With r2SCAN+rVV10, we obtain for the reaction Al-O-H* + HfCl4 → Al-O-HfCl3* + HCl (next cycle's ligand exchange; following O-H* + AlMe3 → O-AlMe2* + CH4 and then O-AlMe2* + H2O → O-AlMe(OH)* + CH4 and then O-AlMe(OH)* + H2O → O-Al(OH)2* + CH4; the grafted Al is bonded to one O and one OH of the surface) on hydroxylated (101) surface of α-cristobalite SiO2, 4.9 OH nm⁻², all single silanols (1.63 nm² cell) (remark: this method missed its lab check on barriers) an activation barrier (from the adsorbed state) of 1.10 eV, a transition-state energy (relative to the separated reactants) of -0.70 eV, a reverse barrier (from the adsorbed products) of 0.01 eV and an overall barrier (largest rise from any state to a later one, desorption included) of 1.38 eV. With DFT (r2SCAN), we obtain for an In atom (neighbours O at 2.06, 2.10, 2.10, 2.18 and 2.21 Å; nearest metal In at 3.17 Å; 4.57 Å from the defect) at an O vacancy (charge +1; the missing O was bonded to 2 In and 1 Ga; nearest metals In at 1.9 Å, In at 2.0 Å, Ga at 2.6 Å, Ga at 2.7 Å and In at 3.5 Å) in non-crystalline InGaZnO4 (remark: not checked against measurements; a learned potential made the glass; this method's Ga and In couplings were 30 to 70% too small in two measured radicals; the isotropic part lacks core polarization) an isotropic ¹¹⁵In hyperfine coupling of 31.0 MHz, a principal ¹¹⁵In hyperfine value (smallest in size) of 30.2 MHz, a principal ¹¹⁵In hyperfine value (middle in size) of 30.4 MHz and a principal ¹¹⁵In hyperfine value (largest in size) of 32.3 MHz. With r2SCAN+rVV10, we obtain for wurtzite AlN with Be on 8.33% of the cation sites and Sn on 8.33% of the cation sites (stress-free, one quasi-random Al40Be4Sn4N48 cell, single domain) (remark: not checked against measurements) a piezoelectric constant e33 of 1.60 C/m², a piezoelectric constant e31 of -0.60 C/m², a piezoelectric constant e15 of -0.31 C/m² and a piezoelectric constant e31,f of a clamped film of -1.08 C/m². With PBE0-D4//rev-vdW-DF2, we obtain for solid Sc(iPr-guan)3 (molecular crystal, space group P-1, 2 formula units per primitive cell) (remark: the same calculation in rev-vdW-DF2 missed its lab check on differences between like compounds) a static sublimation energy (no vibrations) of 120.5 kJ/mol, a sublimation enthalpy at 298 K of 117.1 kJ/mol and a D4 dispersion part of the static sublimation energy of 149.5 kJ/mol. Calculations on a gallium dangling bond back-bonded to three nitrogen atoms near the interface of SiO2 on polar GaN faces (0.7 Å into the GaN from interface 1, the Ga face, (0001), of GaN against SiO2, total charge 0, reaction: Ga• + H2O → Ga-OH + H) with RPBE + transition-state theory with a kT/h prefactor (remark: one path at one site in one model; the released atom ends up bonded, not free; more than one step, with one saddle converged; not checked against measurements) yield a log10 of the zero-point-corrected forward rate per second (at 125 °C) of -5.0 and a log10 of the zero-point-corrected forward rate per second (at 400 °C) of 2.6. Calculations on thermal ALD of TiAl on Al-terminated γ-TiAl(110) from Ti(N(CH3)2)2Cl2, then Al(CH3)2Cl, then H2 (doses: 10 Pa for 2 s then 100 Pa for 10 s then 100 Pa for 10 s, with 5 s purges) with a mean-field microkinetic model on optB88-vdW//rev-vdW-DF2 (worse than guessing on published processes) (remark: this model missed its lab check; growth from the precursor alone may be false; the model has no sink for the precursor's carbon, so any that stays limits growth; saturation is unsure, as dense layers rebuild the surface; no growth of TiAl, with solid TiC favoured; that may be false, as this functional puts deposition too far uphill) yield a net Al growth per cycle (200 °C) of 0.00 atoms/nm², a net Ti growth per cycle (200 °C) of 0.00 atoms/nm², a net Al growth per cycle (400 °C) of 0.00 atoms/nm² and a net Ti growth per cycle (400 °C) of 0.00 atoms/nm². With rev-vdW-DF2, we obtain for the reaction Zr(N(CH3)2)2* → Zr(CH3NCH2)(N(CH3)2)* + H* on Si-terminated ZrSi2(021) (axes c < a < b) (remark: this method puts whole depositions too far uphill) a reaction energy (each species adsorbed separately) of -0.25 eV. Calculations on loss of one H atom from adsorbed SiH2Cl2 to the surface, forming SiHCl2* and H*, on Si-terminated Mo5Si3(110) with harmonic transition-state theory on rev-vdW-DF2 (remark: this method missed its lab check on barriers; the barrier may be too low, as DFT didn't follow the whole path; it probably has a faster way to split) yield a log10 of the forward rate constant in s⁻¹ (200 °C) of 12.4, a log10 of the forward rate constant in s⁻¹ (300 °C) of 12.4, a log10 of the forward rate constant in s⁻¹ (400 °C) of 12.4, a log10 of the backward rate constant in s⁻¹ (300 °C, per site at unit coverages) of 6.0 and a log10 of the reaction probability per collision from the gas (300 °C) of 0.0. Calculations on a C atom (in C2H5; bonded to 3 H and C) of reacted ZnEt2 (split into C2H5Zn (on Rh) and C2H5 (on Rh)) on bare Rh(111) (coverage 1.01 per nm²) with r2SCAN ΔSCF on r2SCAN+rVV10 geometries (remark: its lab check passed, but had no case like this; other products may be lower) yield a core-level C 1s binding energy (from the Fermi level, calibrated to one measured line) of 284.13 eV. Calculations on interstitial H in amorphous In-Ga oxide (In:Ga = 1:1) with HISS (remark: a learned potential made the glass; not checked against measurements; some of its traps are shallow in r2SCAN, and may ionise in a larger cell) yield a standard deviation over samples of the transition level (+1/-1, between each charge's most stable site) of 0.21 eV. Calculations on carbon at the nitrogen position adjacent to a nitrogen vacancy (C_N–V_N) in beta-trisilicon tetranitride (charge 0, Cs symmetry) with RPBE at r2SCAN's lattice yield a bond length C-Si (the shortest at the defect) of 1.694 Å. With HSE06-D3(BJ)//r2SCAN+rVV10 with a CCSD(T) cluster correction, we obtain for the etch step (*Ge)(*Si)SiCl2 + HCl(g) → (*Ge)SiCl3 + *SiH (HCl breaking the Si-Si back bond; once the site has reacted with 1 Cl2) on Si0.5Ge0.5(100) 2×1 with a single Cl bonded to each dimer atom (1.22 nm² cell) (remark: not checked against measurements; includes the strain of a crowded layer; one random arrangement of the alloy) an adsorption energy before reaction (negative if bound) of -0.17 eV and a reaction energy (from the separated reactants to the product) of -1.10 eV. Calculations on gaseous Ta(O)H(OiPr)2 (name: hydridodiisopropoxooxotantalum) with binary-encounter-Bethe (BEB) theory on Hartree-Fock orbitals with an ωB97M-V threshold (remark: not checked against measurements; Hartree-Fock's electronic state may differ from DFT's) yield a total electron-impact ionization cross section at 12 eV of 0.312 Å², a total electron-impact ionization cross section at 15 eV of 1.79 Å², a total electron-impact ionization cross section at 20 eV of 6.65 Å², a total electron-impact ionization cross section at 30 eV of 14.4 Å², a total electron-impact ionization cross section at 50 eV of 21.4 Å² and a total electron-impact ionization cross section at 70 eV of 23.4 Å². Calculations on Ge (Fd-3m) with P on 1.56% of the Ge sites (6.8×10²⁰ cm⁻³) (periodic array of neutral dopants, at the undoped r2SCAN lattice, no spin-orbit coupling, conduction band edge taken at L) with DFT (r2SCAN) (remark: the same calculation in HSE06 missed its lab check; the band edge that is followed isn't the host's outermost in this method) yield a calculated change in the band gap on doping (between the host-like band edges) of -0.026 eV. With one-shot HSE06 on r2SCAN+rVV10 orbitals and geometries, we obtain for a polar o-phase (Pca21) ZrO2 (001) film with 8 layers of metal ions and vacuum on both sides (polar axis c, bare, faces named by its polarization as cut) (remark: not checked against measurements) an energy of the crystal that it was cut from relative to the bulk monoclinic (P21/c) phase of 62.4 meV per cation. With B2GP-PLYP-D3(BJ)//ωB97X-D3(BJ), we obtain for the gas-phase dissociation SeH(OiPr) → SeH + OiPr (remark: not checked against measurements) a bond dissociation energy at 0 K of 2.21 eV. With optB88-vdW//r2SCAN+rVV10, we obtain for the reaction [C8H17S]* + Mo(CO)6 → [C8H17S]Mo(CO)5* + CO at a full inhibitor layer of 1-octanethiol (bound by OctSH + OH* → C8H17S* + H2O; 4.5 per nm²), less one molecule per cell, on amorphous Al2O3 with 7.2 OH per nm² (1.11 nm² cell) (remark: not checked against measurements; an unconfirmed saddle; one patch of a glass that a learned potential made; the slab has a lower form) a transition-state energy (relative to the separated reactants) of 1.89 eV and an activation barrier (from the adsorbed state) of 2.50 eV. With LAK on r2SCAN geometries, we obtain for an O atom (bonded to 2 In, 1 Ga and 1 Zn; 3.16 Å from the defect) at an O vacancy holding one H (charge -1; as H on metal; the missing O was bonded to 1 In, 2 Ga and 1 Zn; nearest metals Ga at 1.7 Å, Ga at 1.7 Å, Zn at 1.9 Å, In at 2.6 Å and Ga at 3.2 Å) in amorphous In-Ga-Zn oxide (In:Ga:Zn = 1:3:6) (remark: such values missed their lab check; a learned potential made the glass; metals trap two of the electrons, and in HSE06 such forms are almost never as stable as charge +1) a quadrupole coupling C_Q of ¹⁷O of 1.82 MHz. With DFT (r2SCAN), we obtain for gallium at the hafnium position (Ga_Hf) in ordered Hf0.5Zr0.5O2 (#7) (net spin 1 μB at charge 0 and 0 μB at charge -1) (remark: the same atoms are lower as another defect; from an extrapolated curve; such values missed their lab check) a relaxation energy (charge 0, from the geometry of charge -1) of 0.77 eV and a Huang Rhys factor (charge 0, from the geometry of charge -1) of 22. With r2SCAN-D4//ωB97X-D3(BJ), we obtain for the gas-phase dissociation MgMe(NH2) → Mg(NH2) + CH3 (remark: not checked against measurements) a bond dissociation energy at 0 K of 2.46 eV. Calculations on the transition state of carbon in-diffusion at the Al–Rh-terminated RhAl(110) surface (1.3 C atoms/nm², between its most stable site on the surface and that up to 2.15 Å deep) with rev-vdW-DF2 yield a largest displacement of a host atom of 1.13 Å and a strain energy of the host lattice of 1.58 eV. With r2SCAN with HSE06 band edges, we obtain for P on O's site in ferroelectric LiTaO3 (R3c) (with the pure elements as reservoirs) (remark: not checked against measurements) a formation energy with Fermi level in mid gap of 3.27 eV and a most stable charge with Fermi level in mid gap of 5 e. With RPBE//rev-vdW-DF2, we obtain for the H-loss step CH3CH* → CH2CH* + H* on the ScSi(010) slab (Sc/Si-terminated, bulk cell edges c < a < b) (remark: not checked against measurements) a reaction energy (each species adsorbed separately) of -0.41 eV. Calculations on the reaction GeH4(g) + Cl* → GeH3* + HCl(g) (exchange with a surface group; the two bonds swap partners) at a surface Si atom on Cl-covered Si(001)-2×1 (2.36 nm² cell) with RPBE//r2SCAN+rVV10 (remark: not checked against measurements; includes a rearrangement after desorption) yield an overall barrier (largest rise from any state to a later one, desorption included) of 2.57 eV. Calculations on an O atom (bonded to 1 Si at 1.64 Å and 2 Hf at 2.15 to 2.28 Å; 2.3 Å from the defect's centre; 1.2 Å into the amorphous HfO2 from the interface) at an O vacancy (charge +1; spin moment 1 μB; 2.7 Å into the amorphous HfO2 from the interface) in a stack of a-HfO2/a-SiO2 stack with r2SCAN ΔSCF on HSE06 geometries (remark: atoms' shifts narrowly missed their lab check; one small model of the interface; the mean of any spin-split line; includes a wider rearrangement of the stack) yield a core-level O 1s binding-energy shift (relative to the mean line inside the amorphous HfO2 without the defect) of 1.64 eV. Calculations on the gas-phase dissociative ionization e⁻ + MgCpBr → MgBr + Cp⁺ + 2 e⁻ with ωB97M-V//ωB97X-D3(BJ) (remark: not checked against measurements) yield a thermochemical threshold energy at 0 K of 11.94 eV. With r2SCAN+rVV10, we obtain for La-doped, O-deficient tetragonal ZrO2 (P42/nmc) with La on 18.8% of cation sites and compensating vacancies on 4.69% of O sites (stress-free, one quasi-random Zr26La6O61 cell) (remark: the tetragonal cell is distorted, and is tetragonal only on average; nearer to cubic than to tetragonal) a mean Bader charge of La of 2.16 e, a mean Bader charge of Zr of 2.68 e and a mean Bader charge of O of -1.35 e. Calculations on the (301) surface of RuAl (ruthenium monoaluminide) (#221) (unreconstructed, vicinal to Al-ended (100), second lowest-energy edge termination in PBEsol at midway chemical potentials, whose least coordinated atom is Al with 8 neighbours, with 0.5 fewer Al atoms per period than the crystal and its terraces would have) with r2SCAN+rVV10 on rescaled PBEsol geometries (remark: not checked against measurements) yield a surface energy (chemical potentials midway between the pure elements' limits) of 2.14 J/m². With DFT (r2SCAN), we obtain for a Zn atom (bonded to 4 O; 3.53 Å from the defect) at an O vacancy holding one H (charge -1; as H on metal; the missing O was bonded to 1 In and 2 Ga; nearest metals Ga at 2.0 Å, In at 2.1 Å, Ga at 2.2 Å, Ga at 2.6 Å and Ga at 3.4 Å) in a-InGaZnO (In:Ga:Zn = 2:3:1) (remark: not checked against measurements; a learned potential made the glass; it may ionize in a larger cell; metals trap two of the electrons, and in HSE06 such forms are almost never as stable as charge +1; without the cell's charged background, about 0.2 eV higher per unit of positive charge; with the core hole its sign may differ) an initial-state Zn 1s binding-energy shift (relative to its element's mean in the defect-free film) of -0.55 eV and an initial-state Zn 1s binding-energy shift (relative to the same atom without the defect) of -0.25 eV. Calculations on the reaction CF3Br(g) + e⁻ → CF3⁺(g) + Br(g) + 2e⁻ with PBE0-D3(BJ)//ωB97X-D3(BJ) yield a thermochemical threshold energy at 0 K of 12.00 eV. With HSE06 on r2SCAN geometries, we obtain for an In atom (bonded to 5 O; 2.78 Å from the defect) at interstitial H (charge -1; as a hydroxyl; nearest metals Zn at 2.6 Å, In at 2.7 Å, In at 2.8 Å, In at 3.0 Å and Ga at 3.2 Å) in a-InGaZnO (In:Ga:Zn = 2:2:1) (remark: such values missed their lab check, which had only other elements; a learned potential made the glass; metals trap two of the electrons, and in HSE06 such forms are almost never as stable as charge +1; includes a lasting rearrangement of the glass) a quadrupole coupling C_Q of ¹¹⁵In of 167 MHz. With r2SCAN+rVV10, we obtain for HCl-covered AlN(10-10) (2.2 HCl/nm², initially bare) (0.93 nm² cell) a highest occupied level of the slab's upper half (relative to vacuum) of -6.80 eV and a lowest unoccupied level of the slab's upper half (relative to vacuum) of -3.07 eV.